Simulation summary

GaN (gallium nitride), Ir at an interstitial site, net spin 0 μB at charge +3 and 1 μB at charge +2, in a metastable form at charge +2 by DFT-HSE06 (remark: one charge is never the lowest (negative U); the carrier changes its orbital on the way; from an extrapolated curve; such barriers missed their lab check, and real ones can be far lower) => classical electron capture barrier at charge +3 from the configuration coordinate diagram 0.07 eV
the 180° domain wall on (31-40) in wurtzite ZnO, an IDB* with a kink every 3½ cells, whose step moves those kinks, at +2% biaxial strain across the polar axis by r2SCAN+rVV10 (remark: this method missed its lab check) => excess length normal to the domain wall 6 pm
the reaction Ni(iPr-dad)* → Ni(CH3CH(CH2)NCHCHNCH(CH3)CH3)* + H* on Ni-terminated δ-Ni2Si(100) (axes b < a < c), iPr-dad: 1,4-diisopropyl-1,4-diazabutadiene by RPBE//rev-vdW-DF2 => activation energy from the adsorbed reactant 1.46 eV
clean Si0.75Ge0.25(001)-2×1, band of the bend of SiH bonded to Ge and two Si (2 modes per cell) at the reacting site after the step SiH2Cl2(g) → SiHCl2* + H* (at the two atoms of one dimer (bare Si and bare Si)), 2.4 nm² cell by r2SCAN+rVV10 (remark: the product may have lower forms) => lowest harmonic frequency in the band 606 cm^-1, upper end of the band's harmonic frequency range 619 cm^-1
BaO → Ba + O (gas phase) by B2GP-PLYP-D3(BJ)//ωB97X-D3(BJ) (remark: not checked against measurements) => bond dissociation energy (BDE) at 0 K 5.55 eV
argutite (germanium dioxide), F on the O site, charge +1, no free-carrier scattering, 1e20 defects/cm³ by r2SCAN + T-matrix and Boltzmann transport (remark: this method missed its lab check on dopants that give free carriers) => average phonon-defect scattering rate at 1.5 THz due to the mass difference only 0.00026 ns⁻¹, average phonon-defect scattering rate at 2 THz due to the mass difference only 0.00079 ns⁻¹, average phonon-defect scattering rate at 3 THz due to the mass difference only 0.0038 ns⁻¹, average phonon-defect scattering rate at 4 THz due to the mass difference only 0.011 ns⁻¹, average phonon-defect scattering rate at 6 THz due to the mass difference only 0.11 ns⁻¹, average phonon-defect scattering rate at 8 THz due to the mass difference only 0.83 ns⁻¹
Σ53 (6-41)[11-2] symmetric tilt grain boundary in rock-salt TiN by LAK + Landauer transport (remark: the same calculation in r2SCAN missed its lab check on pure metals' clean boundaries) => RA product 0.988 fΩ m², electron reflection coefficient R (mean) 55.5 %, conductance per area from the Landauer formula 0.5613 ×10¹⁵ S/m²
isolated neutral W–Tl atom pair, lowest electronic state found, the interaction energy over the bare nuclei's repulsion by scalar-relativistic r2SCAN (remark: not checked against measurements; lacks spin-orbit coupling, which matters here) => Coulomb screening function at an internuclear distance of 1.2 Å 0.00196, Coulomb screening function at an internuclear distance of 1.3 Å 0.00141, Coulomb screening function at an internuclear distance of 1.4 Å 0.00101, Coulomb screening function at an internuclear distance of 1.5 Å 0.000720, Coulomb screening function at an internuclear distance of 1.6 Å 0.000507, Coulomb screening function at an internuclear distance of 1.8 Å 0.000244